Task: estimate the optB86b-vdW on r²SCAN geometries result for the point defect Fe_{N} in TaN (P-62m, No. 189) (remark: not checked against measurements; may not be converged with the cell's size).
Answer: solution energy (against bulk Fe and N2) 6.31 eV

Q: What does RPBE on rescaled r²SCAN geometries give for the bound I–vacancy pair, with the vacancy on the N site, in HfN (Fm-3m, No. 225) (I coordinated by 6 Hf and 12 N, vacancy formation energy included, I from HI releasing H2, removed N referenced to elemental N) (remark: not checked against measurements; the small cell strains the trapped impurity, raising its energy)?
A: The solution energy (without zero-point energy) is 10.89 eV and the solution energy (with zero-point energy from r2SCAN) is 10.93 eV.

Q: What does PBEsol on r²SCAN geometries give for the point defect Mn_{i} in Mo3Si (Pm-3n, No. 223) (remark: not checked against measurements)?
A: The solution energy (against bulk Mn) is 5.00 eV.

Q: What does PBEsol on rescaled r²SCAN geometries give for C trapped at a vacancy of Ta in Ta2N (P-31m) (C next to 5 Ta, host N displaced off the lattice sites, including the vacancy's formation, C taken from diamond, removed Ta referred to the pure element) (remark: not checked against measurements)?
A: The solution energy (without zero-point energy) is 2.31 eV.

Q: What does PBEsol on r²SCAN geometries give for one Co interstitial in phosphorus-doped silica glass with one P per eight Si (charge +2, Fermi level at the gap centre, ⟨lowest-energy site⟩ averaged over the simulation cells) (remark: not checked against measurements; the glass is a bond-switching model)?
A: The solution energy (against bulk Co) is 4.06 eV and the solution energy (against a free Co atom) is -1.76 eV.

Q: What does DFT-r2SCAN give for the point defect Ag_{Si} in Pd2Si (P-62m, No. 189) (lowest-energy inequivalent site, rich limits bounded by the elemental phases or spontaneous vacancy formation, competing compounds not considered) (remark: not checked against measurements)?
A: The solution energy (Pd-rich, Ag from bulk Ag) is -0.24 eV and the solution energy (Si-rich, Ag from bulk Ag) is 1.84 eV.

Task: estimate the r²SCAN+rVV10 result for one Ne atom in vitreous LaAlO3 (lowest-energy interstitial site of one cell, centre 2.54 Å from the nearest pristine host atom, shortest contact with the host Ne···O 2.65 Å) (remark: not checked against measurements; a learned potential made the glass).
Answer: solution energy (from the free gas, negative if bound) 0.11 eV and zero-point correction to the solution energy 0.03 eV

Q: What does DFT-r2SCAN give for the bound F–vacancy pair, with the vacancy on the Ti site, in TiTaN2 (I41/amd, No. 141) (F, neighbours 6×N, 2×Ta, 1×Ti, cost of the vacancy included, F extracted from HF liberating H2, removed Ti returned to the pure element) (remark: not checked against measurements; the real crystal is probably full of vacancies, unlike this ideal one)?
A: The solution energy (without zero-point energy) is 3.38 eV and the solution energy (with zero-point energy) is 3.34 eV.

Q: What does r²SCAN+rVV10 give for one Ne atom in vitreous GeSe2 (lowest-energy interstitial site of one cell, centre 3.36 Å from the nearest pristine host atom, shortest contact with the host Ne···Se 3.37 Å) (remark: not checked against measurements; a learned potential made the glass)?
A: The solution energy (from the free gas, negative if bound) is -0.13 eV and the zero-point correction to the solution energy is 0.01 eV.

Q: What does RPBE on r²SCAN geometries give for the point defect Mo_{Si} in RhSi (Pnma, No. 62) (element-rich limits at μi = μi(pure element) or where a vacancy formation energy reaches zero, other compounds neglected) (remark: not checked against measurements)?
A: The solution energy (Rh-rich, Mo from bulk Mo) is 1.78 eV and the solution energy (Si-rich, Mo from bulk Mo) is 3.36 eV.

Q: What does optB86b-vdW on r²SCAN geometries give for Zr on Si's site in Ti5Si3 (P63/mcm) (rich limits set by the pure elements or spontaneous vacancies, ignoring other compounds) (remark: not checked against measurements)?
A: The solution energy (Ti-rich, Zr from bulk Zr) is 1.83 eV and the solution energy (Si-rich, Zr from bulk Zr) is 3.90 eV.

Q: What does RPBE on r²SCAN geometries give for the point defect Ag_{Hf} in HfC (Fm-3m, No. 225) (remark: not checked against measurements)?
A: The solution energy (against bulk Ag and bulk Hf) is 7.33 eV.

Q: What does optB86b-vdW on r²SCAN geometries give for the point defect Ir_{C} in V2AlC (P63/mmc, No. 194) (remark: not checked against measurements)?
A: The solution energy (against bulk Ir and diamond) is 5.33 eV.

Q: What does DFT-r2SCAN give for the bound B–vacancy pair, with the vacancy on the N site, in Ta4N5 (I4/m, No. 87) (ground-state N site, CN of B = 5 Ta, including the cost of creating the vacancy, B delivered from B2H6 with H2 evolved, N to its elemental state) (remark: not checked against measurements)?
A: The solution energy (without zero-point energy) is 2.07 eV and the solution energy (with zero-point energy) is 1.76 eV.

Q: What does DFT-r2SCAN give for interstitial Ir in amorphous ZrO2 (charge -1, Fermi level at the gap centre, ⟨lowest-energy site⟩ averaged over the simulation cells) (remark: not checked against measurements; a learned potential made the glass)?
A: The solution energy (against bulk Ir) is 3.76 eV and the solution energy (against a free Ir atom) is -3.34 eV.

Q: What does HSE06 on r²SCAN geometries give for interstitial Mo in amorphous MgSiO3 (charge +1, Fermi level at the gap centre, ⟨lowest-energy site⟩ averaged over the simulation cells) (remark: not checked against measurements; a learned potential made the glass; the glass settled further in some cells)?
A: The solution energy (against a free Mo atom) is -2.55 eV.